{"formula": "rutile O2Sn", "case": "Al at an interstitial site, defect formation energy minimized over growth conditions", "xc": "r²SCAN with HSE06 band edges", "remark": "further charges may be stable", "defect formation energy E^f for a mid-gap Fermi level [eV]": -0.99}
{"formula": "BaGa4O7", "sg": "No. 31", "case": "Cl incorporated on the O sublattice, 4b lattice site, (x, y, z) = (0.13, 0.72, 0.86), growth limit where this defect forms most easily", "xc": "r²SCAN with HSE06 band edges", "remark": "further charges may be stable", "defect formation energy E^f for a mid-gap Fermi level [eV]": -0.03}